[HSEsol] Ga2GeS (space group No. 122): theoretical smallest direct gap = 1.480 eV
[DFT (LDA)] YAgSSe (space group No. 166): theoretical smallest direct gap = 1.556 eV
[hybrid DFT (HSE06)] (100) CsAuSe3 surface (space group No. 15), 9.1 Å thick: theoretical smallest direct gap = 2.193 eV
[HSEsol] Ca2Zn2SiGe (space group P-6m2), (11-20) surface, 4.2 Å film: theoretical smallest direct gap = 0.405 eV
[PBEsol+D3] Ca2SnSe4 (space group Pbam), (010) surface, 17.5 Å film: theoretical smallest direct gap = 0.629 eV
[WC] Tl2HfBr2I4 (space group No. 12): theoretical smallest direct gap = 2.093 eV
[DFT (r2SCAN)] ZrTeHI (space group No. 160): theoretical smallest direct gap = 1.980 eV
[N12-SX] (11-20) Cs4KH5 surface (space group No. 166), 4.3 Å thick: theoretical smallest direct gap = 2.856 eV